Computed values

r²SCAN run on CoSi (space group P213), free-standing 0.22 nm thick (100) film, 4 atomic layers, both faces Co/Si-terminated and cut 0.87 Å above the next Co/Si layer, 300 K, current along the more conductive in-plane <100> axis (remark: not checked against measurements; the relaxation wasn't fully converged; magnetic here, unlike the bulk, perhaps spuriously; functionals differ widely on its moments) finished: ballistic conductance per width = 3.98 G₀/nm, ballistic conductance per cross-sectional area = 1.41 ×10¹⁵ S/m², ratio to the bulk's ballistic conductance per area = 21.4, ratio to the bulk's conductivity (at the same constant relaxation time) = 80.9, share of the ballistic conductance in the majority spin channel = 52 %